Calculated properties

Compound  Symmetry  Method  Result
HgZr2TiS6  P3m1  DFT (r2SCAN)  calculated density 4.33 g cm⁻³; ΔE vs. competing phases 36 meV per atom; E_coh 4.91 eV atom⁻¹; DOS at E_F 0.11 per eV per atom
ordered Ba0.5Sr0.5F2  P4/nmm, #129  DD-r²SCANH with spin-orbit coupling  calculated band gap 11.79 eV